When Sb2SeS3 (space group Cm) is calculated with PET-MAD-S 1.6+D3(BJ) (machine-learned potential), the formation energy is -0.31 eV per atom.
When RhLiNa₂H₆ (space group #164) is calculated with OFR2, the formation energy is -0.40 eV per atom.
We ran LDA on NbTaCN (space group #44) and found that its formation energy is -1.05 eV per atom.
We ran vdW-DF2 on Al₃Pd₂Co (space group #164) and found that its formation energy is -0.65 eV per atom.
When InNiAuPd (space group #47) is calculated with PBEsol, the formation energy is -0.27 eV per atom.
When AlNaRb₂F₆ (space group #164) is calculated with mBEEF, the formation energy is -3.37 eV per atom.
We ran r2SCAN on HfNb2RuN4 (space group P3m1) and found that its formation energy is -0.83 eV per atom.
We ran BLYP on Al₃Ga₂ (space group #166) and found that its formation energy is 0.06 eV per atom.
We ran r2SCAN on Ti₂Si (space group #71) and found that its formation energy is -0.52 eV per atom.
We ran PBEsol on TiZrSr₂O₆ (space group #6) and found that its formation energy is -3.21 eV per atom.
When Pd₈Mo (space group #139) is calculated with PET-OMat-S (machine-learned potential), the formation energy is -0.12 eV per atom.
We ran HSE06 on NiRh₂AlC (space group #123) and found that its formation energy is -0.39 eV per atom.